Simulation summary

Compound  Case  Method  Remark  Result
amorphous SiC:H dielectric whose H atomic fraction is 42% (represented by Si40C44H60)  reaction Si-H + HBr → Si-Br + H2 of one molecule with one Si-H bond, at one 1.49 Å Si–H bond selected for a low transition-state energy, attacked Si coordinated by 1 H and 3 C, leaving H by 1 Si  PBE0-D3(BJ) on r2SCAN+rVV10 geometries  the glass is a bond-switching model  theoretical electronic gap of the cell at k = 0 before the gas molecule enters 4.32 eV; theoretical band gap Eg of the simulation cell (Γ point, pre-reactive complex) 4.34 eV; theoretical Γ-point band gap of the cell at the transition state 4.03 eV; theoretical cell bandgap at the Γ point after the reaction 4.31 eV
amorphous SiOCN with 11% H (modelled as Si40O40N18C10H14)  reaction Si-N + H2S → Si-SH + H-N of one molecule with one Si-N bond, at one 1.75 Å bond picked for a low product, with the attacked Si bonded to 2 O and 2 N, and the leaving N to 3 Si at angles of 125° and 126° to the bond  r2SCAN+rVV10  the glass is a bond-switching model  theoretical electronic gap of the cell at k = 0 before the gas molecule enters 4.34 eV; theoretical band gap Eg of the simulation cell (Γ point, pre-reactive complex) 4.34 eV; theoretical Γ-point band gap of the cell at the transition state 3.86 eV; theoretical cell bandgap at the Γ point after the reaction 4.45 eV
amorphous-phase HfAl2O5  reaction Hf-O + H2 → Hf-H + H-O of one molecule with one Hf-O bond, reaction at one typical 2.11 Å bond, where the attacked Hf has 7 O ligands and the departing O binds 2 Al and 1 Hf at 100° and 101° to that bond  PBE0-D3(BJ) on r2SCAN+rVV10 geometries  a learned potential made the glass  theoretical electronic gap of the cell at k = 0 before the gas molecule enters 6.57 eV; theoretical band gap Eg of the simulation cell (Γ point, pre-reactive complex) 6.38 eV
Si36O75H6 model of amorphous SiO2 with a 1:6 OH-to-Si ratio  reaction Si-O + CH3OH → Si-OCH3 + H-O of one molecule with one Si-O bond, for cleavage of one 1.63 Å bond selected for a low transition-state energy, where the attacked Si has 4 O neighbors and the departing O has 2 Si neighbors, with an Si–O–Si angle of 138°  PBE0-D3(BJ) on r2SCAN+rVV10 geometries  the glass is a bond-switching model  theoretical electronic gap of the cell at k = 0 before the gas molecule enters 8.26 eV; theoretical band gap Eg of the simulation cell (Γ point, pre-reactive complex) 7.29 eV; theoretical Γ-point band gap of the cell at the transition state 8.00 eV; theoretical cell bandgap at the Γ point after the reaction 7.72 eV
amorphous-phase Zr2Al2O7  reaction Zr-O + H2 → Zr-H + H-O of one molecule with one Zr-O bond, for one 2.12 Å bond chosen for a low-energy transition state, attacked Zr bonded to 6 O, leaving O bonded to 2 Al and 1 Zr at 108° and 130° to that bond  PBE0-D3(BJ) on r2SCAN+rVV10 geometries  a learned potential made the glass  theoretical electronic gap of the cell at k = 0 before the gas molecule enters 6.20 eV; theoretical band gap Eg of the simulation cell (Γ point, pre-reactive complex) 6.19 eV
amorphous-phase HfSiO4  reaction Si-O + NH3 → Si-NH2 + H-O of one molecule with one Si-O bond, one representative site, d(Si–O) = 1.62 Å, ∠Si–O–Si = 133°, attacked Si bound to 4 O, leaving O to 2 Si  PBE0-D3(BJ) on r2SCAN+rVV10 geometries  a learned potential made the glass; a higher saddle may lie on the way; the search may have missed a lower form  theoretical Γ-point band gap of the cell at the transition state 6.63 eV
amorphous-phase ZnSnO3  reaction Zn-O + H2O → Zn-OH + H-O of one molecule with one Zn-O bond, one reaction site chosen for a low transition state: 2 Å bond, attacked Zn 4-fold coordinated by O, leaving O linked to 2 Zn and 1 Sn, making angles of 97° and 125° with the bond  PBE0-D3(BJ) on r2SCAN+rVV10 geometries  a learned potential made the glass  theoretical electronic gap of the cell at k = 0 before the gas molecule enters 3.16 eV; theoretical band gap Eg of the simulation cell (Γ point, pre-reactive complex) 3.10 eV; theoretical Γ-point band gap of the cell at the transition state 3.16 eV; theoretical cell bandgap at the Γ point after the reaction 3.08 eV
amorphous-phase LaAlO3  reaction La-O + CH3OH → La-OCH3 + H-O of one molecule with one La-O bond, site: one bond selected for low TS energy, length: 2.79 Å, attacked La neighbours: 6 O, leaving O neighbours: 4 La, angles to the bond at O: 87°, 127°, 130°  PBE0-D3(BJ) on r2SCAN+rVV10 geometries  a learned potential made the glass; the molecule falls apart with no barrier; the attacked bond doesn't fully break  theoretical cell bandgap at the Γ point after the reaction 6.14 eV